bare α-Al2O3(0001), ordered monolayer of the thiol C11H24S (R-SH → RS* + H*, R = undecyl, H* on a surface anion)
functional: rev-vdW-DF2
remark: not checked against measurements; a small difference, which magnifies errors
differential reaction energy per molecule from 2.56 to 3.41 molecules/nm² (negative = favorable): -2.0 eV
differential reaction energy per molecule from 3.41 to 5.11 molecules/nm² (negative = favorable): -2.2 eV

bare Cu2O(111), ordered monolayer of the alcohol C10H5F17O (R-OH → RO* + H*, R = 1H,1H,2H,2H-perfluorodecyl, H* on a surface anion)
functional: BEEF-vdW on rev-vdW-DF2 geometries
remark: not checked against measurements; a non-stoichiometric surface may be more stable; a small difference, which magnifies errors; at one density or more, protons moved, so the layer isn't quite the equation's product; at one density or more, includes a rearrangement of the surface; at one density or more, the reference surface relaxed to a lower form
differential reaction energy per molecule from 1.61 to 2.15 molecules/nm² (negative = favorable): -1.7 eV

clean (001) surface of C54-type TiSi2, inhibitor layer of pyridine (bound by pyridine → C5H4N* + H*), in-plane cell area 1.57 nm²
functional: r2SCAN+rVV10
remark: this method missed its lab check on layers' densities and losses; the slab has a lower form
reaction energy per added molecule from 3.8 to 4.5 per nm²: 0.28 eV

Mo(110) (clean surface), inhibitor layer of 1-octanethiol (bound by OctSH → C8H17S* + ½ H2), in-plane cell area 1.54 nm²
functional: optB88-vdW//r2SCAN+rVV10
remark: r2SCAN+rVV10 missed its lab check on layers' densities and losses
reaction energy per added molecule from 0 to 0.7 per nm²: -3.26 eV
reaction energy per added molecule from 0.7 to 1.3 per nm²: -3.44 eV
reaction energy per added molecule from 1.3 to 2 per nm²: -3.07 eV
reaction energy per added molecule from 2 to 2.6 per nm²: -2.84 eV
reaction energy per added molecule from 2.6 to 3.3 per nm²: -2.96 eV
reaction energy per added molecule from 3.3 to 3.9 per nm²: -3.62 eV

clean (100)-oriented TiN surface, inhibitor layer of ethanethiol (bound by EtSH → C2H5S* + ½ H2), in-plane cell area 1.78 nm²
functional: optB88-vdW//r2SCAN+rVV10
remark: r2SCAN+rVV10 missed its lab check on layers' densities and losses; its electronic state is in doubt
reaction energy per added molecule from 5 to 5.6 per nm²: -0.57 eV

amorphous SiO2 with 4.1 OH per nm², inhibitor layer of benzaldehyde (bound by benzaldehyde + H* → C7H7O*), 1.45 nm² cell
functional: HSE06-D3(BJ)//r2SCAN+rVV10
remark: r2SCAN+rVV10 missed its lab check on layers' densities and losses; one patch of a glass that a learned potential made; the slab has a lower form; this layer may not form
reaction energy per added molecule from 0 to 0.7 per nm²: -1.09 eV
reaction energy per added molecule from 0.7 to 1.4 per nm²: -0.59 eV
reaction energy per added molecule from 1.4 to 2.1 per nm²: -0.55 eV
reaction energy per added molecule from 2.1 to 2.8 per nm²: -0.60 eV
reaction energy per added molecule from 2.8 to 3.4 per nm²: -0.57 eV
reaction energy per added molecule from 3.4 to 4.1 per nm²: 0.47 eV

Ru(0001) (clean surface), inhibitor layer of acetone (bound by acetone → C3H5O* + ½ H2), in-plane cell area 1.57 nm²
functional: RPBE//r2SCAN+rVV10
remark: r2SCAN+rVV10 missed its lab check on layers' densities and losses
reaction energy per added molecule from 0 to 0.6 per nm²: 0.19 eV
reaction energy per added molecule from 0.6 to 1.3 per nm²: 0.19 eV
reaction energy per added molecule from 1.3 to 1.9 per nm²: 0.44 eV
reaction energy per added molecule from 1.9 to 2.5 per nm²: 0.32 eV
reaction energy per added molecule from 2.5 to 3.8 per nm²: 0.57 eV
reaction energy per added molecule from 3.8 to 4.4 per nm²: 1.23 eV

native oxide of molybdenum, modeled as amorphous MoO3 with 4.1 OH per nm², inhibitor layer of trimethoxy(propyl)silane (bound by Si(nPr)(OMe)3 → SiC5H13O2* + CH3O*), in-plane cell area 1.46 nm²
functional: r2SCAN+rVV10
remark: this method missed its lab check on layers' densities and losses; one patch of a glass that a learned potential made; the reference surface relaxed to a lower form
reaction energy per added molecule from 0 to 0.7 per nm²: -1.06 eV

Cu(111) (clean surface), inhibitor layer of benzenethiol (bound by PhSH → C6H5S* + ½ H2), in-plane cell area 1.48 nm²
functional: rev-vdW-DF2//r2SCAN+rVV10
remark: r2SCAN+rVV10 missed its lab check on layers' densities and losses
reaction energy per added molecule from 0 to 0.7 per nm²: -1.42 eV
reaction energy per added molecule from 0.7 to 1.3 per nm²: -1.38 eV
reaction energy per added molecule from 1.3 to 2 per nm²: -1.49 eV
reaction energy per added molecule from 2 to 2.7 per nm²: -1.46 eV
reaction energy per added molecule from 2.7 to 3.4 per nm²: -0.92 eV
reaction energy per added molecule from 3.4 to 4 per nm²: -1.08 eV

pristine (101) face of TiO2 in the anatase structure, ordered monolayer of the phosphonic acid C12H27O3P (R-PO(OH)2 → RPO3H* + H*, R = dodecyl, H* on a surface anion)
functional: BEEF-vdW on rev-vdW-DF2 geometries
remark: not checked against measurements; a small difference, which magnifies errors; at one density or more, protons moved, so the layer isn't quite the equation's product
differential reaction energy per molecule from 3.45 to 5.17 molecules/nm² (negative = favorable): -1.2 eV

bare W(110), ordered monolayer of the thiol C6H6S (R-SH → RS* + ½ H2, R = phenyl)
functional: rev-vdW-DF2
remark: not checked against measurements; a small difference, which magnifies errors
differential reaction energy per molecule from 3.54 to 4.04 molecules/nm² (negative = favorable): -1.9 eV
differential reaction energy per molecule from 4.04 to 4.72 molecules/nm² (negative = favorable): -2.8 eV

adsorbate-free Co(0001) surface, ordered monolayer of the phosphonic acid C12H27O3P (R-PO(OH)2 → RPO3H* + ½ H2, R = dodecyl)
functional: BEEF-vdW on rev-vdW-DF2 geometries
remark: not checked against measurements; a small difference, which magnifies errors
differential reaction energy per molecule from 3.17 to 3.81 molecules/nm² (negative = favorable): -0.3 eV
differential reaction energy per molecule from 3.81 to 4.76 molecules/nm² (negative = favorable): -1.4 eV

bare (-111)-oriented monoclinic HfO2 surface, ordered monolayer of the carboxylic acid C3H6O2 (R-COOH → RCOO* + H*, R = ethyl, H* on a surface anion)
functional: rev-vdW-DF2
remark: not checked against measurements; a small difference, which magnifies errors
differential reaction energy per molecule from 2.29 to 4.58 molecules/nm² (negative = favorable): -1.6 eV

bare monoclinic WO3(001), ordered monolayer of the thiol C6H6S (R-SH → RS* + H*, R = phenyl, H* on a surface anion)
functional: optB88-vdW on rev-vdW-DF2 geometries
remark: not checked against measurements; a small difference, which magnifies errors; at one density or more, protons moved, so the layer isn't quite the equation's product
differential reaction energy per molecule from 1.84 to 3.69 molecules/nm² (negative = favorable): -1.4 eV